First-principles data

According to HISS, CaMgIn [I4/mmm] has a density of states within about 0.4 eV of the Fermi level of 0.514 states/eV per atom.
At the r²SCAN level, Al_B in AlB2-type yttrium diboride (site fraction 1/16) shows a density of states within about 0.4 eV of the Fermi level of 0.309 states/eV per atom.
At the PBEsol level, V_Al^× (next to 1 Ag, 2 Al, 3 Cu and 6 Ti) in Ti4AgCu3Al4 [Amm2] (cell size N_atoms = 36) shows a density of states within about 0.4 eV of the Fermi level of 0.862 states/eV per atom, a spin polarisation near the Fermi level of -0.15 % and a largest spin moment on one atom of 0.945 μB.
According to r²SCAN, V_In^× (6-fold site) in CuIn4MnSe8 [R3m] (cell size N_atoms = 28) has a density of states within about 0.4 eV of the Fermi level of 0.406 states/eV per atom, a spin polarisation near the Fermi level of 41.63 %, a net spin moment of the cell of 5.024 μB and a largest spin moment on one atom of 3.984 μB.
At the HSE06 level, Ge3C2 [I-4m2] shows a density of states within about 0.4 eV of the Fermi level of 0.037 states/eV per atom.
At the HSE06 level, Cu substituting for Mg (site 1 of 2) in Mg3HfZr12 [P4/mmm] (1 in 6) shows a density of states within about 0.4 eV of the Fermi level of 0.858 states/eV per atom.
At the HSE12s level, Au3Ag2In3 [P63/mcm] shows a density of states within about 0.4 eV of the Fermi level of 0.232 states/eV per atom.
At the vdW-DF level, η-AuSn4 [Ccce] shows a density of states within about 0.4 eV of the Fermi level of 0.485 states/eV per atom.
At the r2SCAN+D3(BJ)-ATM level, Pt9InSn2 [P4/mmm] shows a density of states within about 0.4 eV of the Fermi level of 0.438 states/eV per atom.
At the r²SCAN level, Mo8C3P [P422] shows a density of states within about 0.4 eV of the Fermi level of 0.644 states/eV per atom.
According to r2SCAN+SOC, a vanadium substitutional on Hf in Ti2Hf2MoC5 [R-3m] (site fraction 1/8) has a density of states within about 0.4 eV of the Fermi level of 0.245 states/eV per atom.
At the LDA level, Ti4AgC3 [P63/mmc] shows a density of states within about 0.4 eV of the Fermi level of 0.477 states/eV per atom.
At the AM05 level, SrMg2Sn4 [P-1] shows a density of states within about 0.4 eV of the Fermi level of 0.401 states/eV per atom.
According to r²SCAN, Zn_Pt in Pt4Ag5 [I4/mmm] (site fraction 1/12) has a density of states within about 0.4 eV of the Fermi level of 0.479 states/eV per atom.
At the rVV10 level, a neutral Mg vacancy (next to 4 Ag and 10 Mg) in Mg6Ag2Ga [P-3m1] (36-atom cell) shows a density of states within about 0.4 eV of the Fermi level of 0.331 states/eV per atom.
According to BEEF-vdW, Ru_Fe in Fe2PtPdSi2 [P4mm] (site fraction 1/8) has a density of states within about 0.4 eV of the Fermi level of 0.609 states/eV per atom, a spin polarisation near the Fermi level of -62.05 %, a net spin moment of the cell of 14.54 μB and a largest spin moment on one atom of 2.133 μB.
At the r²SCAN level, V_Ba^× (site 1 of 3) in Ba5LaO6 [C2/m] (cell size N_atoms = 36) shows a density of states within about 0.4 eV of the Fermi level of 0.125 states/eV per atom.
According to PBEsol, Pt_Rh^× (site 2 of 3) in MnRh6Pt [Pmmm] (cell size N_atoms = 32) has a density of states within about 0.4 eV of the Fermi level of 1.315 states/eV per atom, a spin polarisation near the Fermi level of 0.14 %, a net spin moment of the cell of 0.421 μB and a largest spin moment on one atom of 2.778 μB.
At the PBEsol level, a neutral O vacancy in AgCuO2 [P63/mmc] (32-atom cell) shows a density of states within about 0.4 eV of the Fermi level of 0.632 states/eV per atom, a spin polarisation near the Fermi level of 5.47 %, a net spin moment of the cell of 6.738 μB and a largest spin moment on one atom of 0.733 μB.
At the SCAN level, IrWO4 [I41md] shows a density of states within about 0.4 eV of the Fermi level of 0.450 states/eV per atom.
According to MS0, SrPt2Si [P6222] has a density of states within about 0.4 eV of the Fermi level of 0.363 states/eV per atom.
According to r²SCAN, V_Cu^× (11-fold site) in TiCu2Al3 [Pm] (cell size N_atoms = 24) has a density of states within about 0.4 eV of the Fermi level of 0.421 states/eV per atom.
According to r2SCAN+SOC, TiGaAl [I41/amd] has a density of states within about 0.4 eV of the Fermi level of 0.412 states/eV per atom.
At the HSE06 level, ordered Sn1.5Si2.5GeC3 [R3m] shows a density of states within about 0.4 eV of the Fermi level of 0.104 states/eV per atom.
At the PBEsol level, V12CuGe3 [Pmmm] shows a density of states within about 0.4 eV of the Fermi level of 1.286 states/eV per atom.
At the mBEEF level, Y10Ga3Sb3 [P-62m] shows a density of states within about 0.4 eV of the Fermi level of 0.655 states/eV per atom.
According to PBEsol, BaYMnS4 [P21/m] has a density of states within about 0.4 eV of the Fermi level of 0.272 states/eV per atom, a spin polarisation near the Fermi level of 93.23 % and a largest spin moment on one atom of 3.135 μB.
According to r2SCAN+D3(BJ), W_Ta (site 1 of 2) in 4Hc-tantalum(IV) selenide (site fraction 1/12) has a density of states within about 0.4 eV of the Fermi level of 0.618 states/eV per atom.
According to r2SCAN+SOC, Bi substituting for W in Nb3WMo4 [P4/mmm] (1 in 4) has a density of states within about 0.4 eV of the Fermi level of 0.653 states/eV per atom.
At the SOGGA level, Chevrel-phase UMo6S8 shows a density of states within about 0.4 eV of the Fermi level of 0.514 states/eV per atom, a spin polarisation near the Fermi level of 78.61 % and a largest spin moment on one atom of 2.121 μB.
According to r2SCAN+D3(BJ)-ATM, a neutral Li interstitial in V2WMoS8 [P-6m2] (36-atom cell) has a density of states within about 0.4 eV of the Fermi level of 0.219 states/eV per atom, a spin polarisation near the Fermi level of -55.49 %, a net spin moment of the cell of 4.762 μB and a largest spin moment on one atom of 0.885 μB.
At the rev-vdW-DF2 level, Ti_Hf in HfCoGe2 [P4/nmm] (site fraction 1/8) shows a density of states within about 0.4 eV of the Fermi level of 0.553 states/eV per atom.